First-principles data

DFT (r2SCAN) run on Bi2 Pd1 Y1 (P4/nmm), (100) facet, 6.9 Å film finished: work function = 4.18 eV
DFT (r2SCAN) run on Pt1 Sc6 Se2 (P6̄2m), (101̄0) facet, 6.5 Å film finished: work function = 3.22 eV
DFT (r2SCAN) run on NiAs-type ScTe (P63/mmc), (11-20) surface, 6.1 Å film finished: work function = 3.31 eV
DFT (PBEsol) run on As1 Ni1 Ti2 (P2₁/m), (010) facet, 5.4 Å film finished: work function = 3.85 eV
DFT (r2SCAN) run on YPdBC, (100) film, about 9 Å thick (on the ordered crystal's own axes), with Pt for the outermost Pd finished: work function = 3.84 eV
DFT (LDA) run on Au2 In3 Pt1 Y3 (P6̄2m), (101̄0) facet, 13.3 Å film finished: work function = 3.72 eV
DFT (PBEsol) run on Mo1 Ru7 (P6̄m2), (112̄0) facet, 6.8 Å film finished: work function = 4.49 eV
rev-vdW-DF2 run on Al1 Au2 Ca1 (R3̄m), (112̄0) facet, 6.7 Å film finished: work function = 3.42 eV
DFT (r2SCAN) run on Ca1 Pt5 Y4, (101) thin film, about 10 Å thick ({510} on the underlying cubic axes), with Pd for the outermost Pt finished: work function = 3.60 eV
DFT (r2SCAN) run on Ir1 Pt1, (001) thin film, about 8 Å thick, with Ni for the outermost Ir finished: work function = 5.16 eV
r2SCAN+D3(BJ) run on Ag2 La2 O5 (C2/m), (100) facet, 18.4 Å film (remark: doubtful) finished: work function = 4.83 eV
r2SCAN+SOC run on Bi1 In1 Sn1 (P3m1), (112̄0) facet, 8.5 Å film finished: work function = 4.06 eV
DFT (r2SCAN) run on Rh (R-3m), (0001) surface, 13.1 Å film finished: work function = 5.08 eV; vs experiment: Rh (fcc, Fm-3m): work function = 4.98 eV (298 K)
r2SCAN+rVV10+SOC run on BaIr4Ge6 (I-42m), (001) surface, 13.4 Å film finished: work function = 4.04 eV
DFT (r2SCAN) run on Co4 Fe1 Ni2 (R3m), (112̄0) facet, 3.7 Å film finished: work function = 4.19 eV
HSEsol run on Mo11 V1 (Immm), (001) facet, 19.8 Å film finished: work function = 4.70 eV